DFT results

Formula, Symmetry, System, Theory, Remark, Result
WVN2, P-3m1, -, PBE, -, formation enthalpy -0.67 eV per atom
Ta5NbN3, Cm, -, PET-MAD-S 1.6 (machine-learned potential), -, atomic volume 13.4 A^3/atom
RuPt, R-3m, +1% biaxial strain parallel to (0001), PET-MAD-S 1.6 (machine-learned potential), without LO-TO splitting, highest phonon wavenumber at q = 0 (without LO–TO splitting) 223 cm⁻¹
tetragonal tin monophosphide, -, "-3% (001) biaxial strain, out-of-plane dimension fixed", r²SCAN, -, density of electronic states g(E) within roughly 0.2 eV on either side of the Fermi level 0.219 states/eV per atom; average band velocity magnitude at E_F 14.79 10⁵ m/s